- PbBi2Se4 (R-3m): r2SCAN+rVV10, without spin-orbit coupling, at 300 K conduction-band density of states effective mass 0.24 m_0, hole density-of-states effective mass 0.37 m_0
- ZrSnTe4 (Cmc2_1): HSEsol computed direct gap E_g^dir 0.68 eV, mass per unit volume 6.36 g cm⁻³, energy relative to the most stable decomposition products 0 meV atom⁻¹
- CaThNb2O8 (C2): r²SCAN average volume per atom 13.0 Å3/atom
- Tl2S5 (P2_12_12_1): r2SCAN+rVV10 modulus of rigidity (G) 8 GPa, E 21 GPa